First-principles data

GGA-PBE run on rhombohedral ErNbNi8Zr2 (R3m, no. 160) finished: E_form = -0.34 eV/atom
PET-OMat-S (machine-learned potential) run on orthorhombic CoPdSi2 (Pmc21, no. 26) finished: E_form = -0.53 eV/atom
GGA-PBEsol run on orthorhombic NTiZr (Pmn21, no. 31) finished: E_form = -1.39 eV/atom
PET-MAD-S 1.6 (machine-learned potential) run on NaCsSe (P4/nmm) finished: E_form = -0.98 eV/atom
GGA-PBE run on tetragonal F2LuN2Ta (P-4m2, no. 115) finished: E_form = -2.23 eV/atom
r²SCAN run on polarite (BiPd) (remark: doubtful: it includes the strain energy of another functional's geometry) finished: E_form = -0.25 eV/atom
PET-OMat-S (machine-learned potential) run on rhombohedral CGeInV (R3m, no. 160) finished: E_form = 0.68 eV/atom
GGA-PBE run on PdNiSi4 (R-3m) finished: E_form = -0.21 eV/atom
SCAN run on hexagonal C2Mo3 (P63/mmc, no. 194) (remark: doubtful: it includes the strain energy of another functional's geometry) finished: E_form = 0.18 eV/atom [measured: C2Mo3 (phase not stated): formation enthalpy -64 kJ/mol, or -0.133 eV/atom]
GGA-PBE run on orthorhombic KLaO6Zr2 (Amm2, no. 38) finished: E_form = -3.22 eV/atom
r²SCAN run on wurtzite silicon carbide, initial structure: wurtzite (remark: doubtful: it includes the strain energy of another functional's geometry) finished: E_form = -0.36 eV/atom [measured: SiC (phase not stated): formation enthalpy -65.3 kJ/mol (298 K)]
SCAN run on In2TeS (P21/m) (remark: doubtful: it includes the strain energy of another functional's geometry) finished: E_form = -0.40 eV/atom
r²SCAN run on orthorhombic PbPd3S4 (Pmmm, no. 47) (remark: doubtful: it includes the strain energy of another functional's geometry) finished: E_form = -0.35 eV/atom
PBE+U run on monoclinic Ba4CoF16Mg3 (Cm, no. 8) finished: E_form = -3.85 eV/atom
GGA-PBE run on ScTi3Al12 (P4mm) finished: E_form = -0.41 eV/atom
GGA-PBE run on baddeleyite-type titanium dioxide (P21/c, no. 14) (remark: doubtful: it includes the strain energy of another functional's geometry) finished: E_form = -3.08 eV/atom [measured: TiO2 (rutile, P42/mnm): formation enthalpy -225 kcal/mol (298 K)]
GGA-PBEsol run on Y2Sc3Al2N7 (R3m) finished: E_form = -1.69 eV/atom
GGA-PBEsol run on rhombohedral Al2O6SrTi (R32, no. 155) finished: E_form = -2.91 eV/atom
PET-OMAD-S (machine-learned potential) run on rhombohedral GeSbSr (R3, no. 146) finished: E_form = -0.46 eV/atom
RPBE run on tetragonal Ba2CoHgO4 (P4/mmm, no. 123) (remark: doubtful: it includes the strain energy of another functional's geometry) finished: E_form = -1.62 eV/atom
GGA-PBE run on SiGeO4 (P-421m) (remark: doubtful: it includes the strain energy of another functional's geometry) finished: E_form = -2.09 eV/atom
GGA-PBE run on orthorhombic BaO6SnTi2 (Pmm2, no. 25) finished: E_form = -2.68 eV/atom
MACE-MPA-0 (machine-learned potential) run on trigonal Co6Ge3Si3Ti (P3m1, no. 156) finished: E_form = -0.40 eV/atom
GGA-PBEsol run on cubic AgAlGe (F-43m, no. 216) finished: E_form = 0.11 eV/atom